First-principles data

PBEsol run on trigonal Cs3F2Cl(10-10) surface [#164], 15.2 Å thick film finished: surface energy = 0.31 J/m²
LDA run on monoclinic SrCuInSe3(010) surface [#11], 10.1 Å thick film (remark: doubtful: it includes the strain energy of another functional's geometry) finished: surface energy = 0.62 J/m²
HSE12s run on tetragonal HfZr2Ag(110) surface [#123], 6.7 Å thick film (remark: doubtful: it includes the strain energy of another functional's geometry) finished: surface energy = 1.75 J/m²
vdW-DF3-opt1 run on L12 TiIr3(311) surface, 6.9 Å thick film (remark: doubtful: it includes the strain energy of another functional's geometry) finished: surface energy = 3.39 J/m²
PET-OMAD-S (machine-learned potential) run on monoclinic CaAuInGa(110) surface [#12], 8.2 Å thick film finished: surface energy = 0.88 J/m²
MACE-MPA-0 (machine-learned potential) run on Ti2Ta2Zn [Fmmm], (100) surface, 3.5 Å film finished: surface energy = 1.88 J/m²
r²SCAN+rVV10 run on cubic PbPo (lead polonide) [#225], (110)-oriented surface, 13.9 Å thick film finished: surface energy = 0.39 J/m²
LDA run on tetragonal Hf2TiNi(110) surface [#123], 6.6 Å thick film (remark: doubtful: it includes the strain energy of another functional's geometry) finished: surface energy = 2.19 J/m²